{"formula": "gas-phase abstraction Si(CH3)3(N(CH3)2) + H → Si(CH2)(CH3)2(N(CH3)2) + H2", "xc": "ωB97X-D3(BJ)", "H-H distance (new bond in the second product) [Å]": 0.76, "H-H Mayer bond order (new bond in the second product)": 1.00}
{"formula": "reactant complex of the gas-phase reaction MoH2Cp2 + C6H5OH → MoH(OC6H5)Cp2 + H2", "case": "singlet; second reactant: a molecular model of a phenolic hydroxyl; surface modeled: an oxidised carbon mask, or a resist", "xc": "ωB97X-D3(BJ)", "H-H distance (bond that the reaction forms) [Å]": 1.82, "H-H Mayer bond order (bond that the reaction forms)": 0.05}